At the CHGNet 0.3.0 (machine-learned potential) level, monoclinic ordered Ge0.5Si0.5O2 [P21, #4] (at 4 GPa) shows a volume of 13.9 Å³/atom.

According to LDA, rhombohedral LaScO3 (lanthanum scandium oxide) [R-3c, #167] (at 2 GPa) has a hole mass (harmonic mean over directions) of 0.806 m_e.